aqueous-phase oxidation of SiHF$_{2}$-SiH$_{3}$ (a model cluster for silicon) by ClO⁻ at the Si-Si bond, 3 further explicit waters, etchant at 1 mol/L, multistep oxidation by ωB97M-V/SMD//B3LYP-D4 (remark: this method missed its lab check; the vibrations don't confirm a saddle) → Gibbs energy of the first transition state relative to the separated reactants (Si-O forms, 25 °C) 29.1 kJ/mol
In(OH)$_{2}$(H$_{2}$O)-PH$_{2}$ + H$_{2}$O$_{2}$ reaction in water (In–P bond oxidation, cluster model of InP), 1 further explicit water, etchant at 1 mol/L, multistep oxidation by ωB97M-V/C-PCM//B3LYP-D4 (remark: this method missed its lab check; probably too high, as this functional overestimates saddles with a long O-O bond; includes the metal's uptake of water; the metal may hold too few waters) → Gibbs energy of the first transition state relative to the separated reactants (P-O forms, O-O breaks and H transfer, 25 °C) 118.2 kJ/mol
the aqueous cleavage of the Si-O bond of Si(OH)3-OSiH3 (a cluster model of SiO2) by H3PO4, 4 further explicit waters, etchant at 1 mol/L, associative path by r2SCAN-D4/SMD//B3LYP-D4 (remark: this method missed its lab check; in ωB97M-V/SMD it lies below a neighboring minimum, so is no barrier from that side) → Gibbs energy of the first transition state relative to the separated reactants (Si-O forms and H transfer, 25 °C) 48.5 kJ/mol
the aqueous oxidation of the Si-H bond of Si(OSiH3)(SiH3)2-H (a cluster model of silicon's native oxide) by H2O2 with HCl, 3 further explicit waters, etchant at 1 mol/L, its parts already together, multistep oxidation by r2SCAN-D4/SMD//B3LYP-D4 (remark: this method missed its lab check; in ωB97M-V/SMD it lies below a neighboring minimum, so is no barrier from that side) → Gibbs energy of the first transition state relative to the separated reactants (Si-O forms and 2 H transfers, 25 °C) 90.9 kJ/mol
SiF$_{3}$-CF$_{3}$ cluster (modelling a low-k film, as deposited or after a plasma) undergoing Si-C bond cleavage by HF in water, 3 further explicit waters, etchant at 1 mol/L, associative path by LC-ωPBE-D3(BJ)/SMD//B3LYP-D4 (remark: this method missed its lab check; no saddle was found, so a constrained structure stands in for it; in ωB97M-V/SMD it lies below a neighboring minimum, so is no barrier from that side) → Gibbs energy of the first transition state relative to the separated reactants (Si-F forms and 2 H transfers, 25 °C) 32.4 kJ/mol
aqueous NbO(OH)2-ONbO(OH)2 + HCl reaction (Nb–O cleavage, Nb2O5 cluster model), with 3 extra waters treated explicitly, 1 mol L⁻¹ preassembled etchant, metal first coordinates the incoming group by r2SCAN-D4/SMD//B3LYP-D4 (remark: this method missed its lab check; includes the metal's uptake of water; the metal may hold too few waters; forms with a further bridge, which can be much lower, were left out) → Gibbs energy of the first transition state relative to the separated reactants (Nb-Cl forms, 25 °C) -26.6 kJ/mol, Gibbs energy of the intermediate relative to the separated reactants (with the bond whole and a new group other than water on the metal, 25 °C) -43.8 kJ/mol, Gibbs energy of the second transition state relative to the separated reactants (Nb-O breaks, 25 °C) -9.4 kJ/mol, Gibbs energy of the product complex relative to the separated reactants (25 °C) -21.3 kJ/mol
aqueous oxidation of the Si-Si bond of Si(OSiH3)(SiH3)(OH)-SiH3 (a cluster model of silicon with oxygen) by peracetic acid, 3 further explicit waters, etchant at 1 mol/L, multistep oxidation by r2SCAN-D4/SMD//B3LYP-D4 (remark: this method missed its lab check; no saddle was found, so a constrained structure stands in for it) → Gibbs energy of the first transition state relative to the separated reactants (Si-O forms, 25 °C) 55.1 kJ/mol
acidic Si–O hydrolysis (cluster: Si(GeH$_{3}$)$_{3}$-OH, model for: SiGe, etchant: aq. H$_{3}$O⁺), 3 further explicit waters, etchant at 1 mol/L, associative path by LC-ωPBE-D3(BJ)/SMD//B3LYP-D4 (remark: this method missed its lab check; in ωB97M-V/SMD it lies below a neighboring minimum, so is no barrier from that side; probably too high, as the hydronium must stay beside the bond) → Gibbs energy of the first transition state relative to the separated reactants (Si-O forms and H transfer, 25 °C) 58.2 kJ/mol, Gibbs energy of the second transition state relative to the separated reactants (Si-O breaks and H transfer, 25 °C) 59.3 kJ/mol
wet-chemical oxidation of the Si-H bond in SiH$_{2}$(OH)-H with an aqueous H$_{2}$O$_{2}$ solution, 3 further explicit waters, etchant at 1 mol/L, multistep oxidation by DLPNO-CCSD(T)/CBS//B3LYP-D4 plus ωB97M-V/SMD solvation (remark: this method missed its lab check; in ωB97M-V/SMD it lies below a neighboring minimum, so is no barrier from that side) → Gibbs energy of the first transition state relative to the separated reactants (Si-O forms and 2 H transfers, 25 °C) 90.5 kJ/mol
the aqueous cleavage of the Si-O bond of Si(CH2SiH3)(OH)2-OSiH3 (a cluster model of a low-k film or a silane's monolayer) by HF2⁻, 3 further explicit waters, etchant at 1 mol/L, associative path by ωB97M-V/SMD//B3LYP-D4 (remark: this method missed its lab check) → Gibbs energy of the first transition state relative to the separated reactants (Si-F forms, 25 °C) 53.2 kJ/mol, Gibbs energy of the intermediate relative to the separated reactants (adduct, 25 °C) 40.3 kJ/mol, Gibbs energy of the second transition state relative to the separated reactants (Si-O breaks and H transfer, 25 °C) 54.2 kJ/mol
the aqueous cleavage of the W-O bond of WO2(OH)-OWO2OH (a cluster model of WO3) by HF2⁻ with NH4⁺, 3 further explicit waters, etchant at 1 mol/L, its parts already together, a path on which the metal first binds the new group by ωB97M-V/SMD//B3LYP-D4 (remark: this method missed its lab check; in ωB97M-V/SMD it lies below a neighboring minimum, so is no barrier from that side; includes the metal's uptake of water; the metal may hold too few waters; forms with a further bridge, which can be much lower, were left out) → Gibbs energy of the first transition state relative to the separated reactants (W-F forms and H transfer, 25 °C) -38.6 kJ/mol
Si–Sb bond cleavage in SiF$_{3}$–SbH$_{2}$ (cluster model of Sb-doped Si) by aqueous OH⁻, 3 further explicit waters, etchant at 1 mol/L, associative path by ωB97M-V/C-PCM//B3LYP-D4 (remark: this method missed its lab check; no saddle was found, so a constrained structure stands in for it) → Gibbs energy of the first transition state relative to the separated reactants (Si-O forms and H transfer, 25 °C) 38.3 kJ/mol